DFT results

[HSE06 with independent particles] NaGaO₂ (R3̄m, No. 166), wavelength: 589: absorption coefficient at 589 nm on HSE06's bands = 0 per μm, electronic permittivity by independent particles on HSE06's bands = 3.06, Abbe number on HSE06's bands = 52.4
[HSE06 with independent particles] ScAlN2 (Pna21), wavelength: 589: absorption coefficient at 589 nm on HSE06's bands = 0 per μm, electronic permittivity by independent particles on HSE06's bands = 4.78, Abbe number on HSE06's bands = 26.8
[HSE06 with independent particles] NiPdF₆ (R3̄, No. 148), wavelength: 589: absorption coefficient at 589 nm on HSE06's bands = 0 per μm, electronic permittivity by independent particles on HSE06's bands = 3.46, Abbe number on HSE06's bands = 12.3
[HSE06 with independent particles] rhombohedral LaGaO3 (R-3c), wavelength: 589: absorption coefficient at 589 nm on HSE06's bands = 0 per μm, electronic permittivity by independent particles on HSE06's bands = 4.09, Abbe number on HSE06's bands = 46.7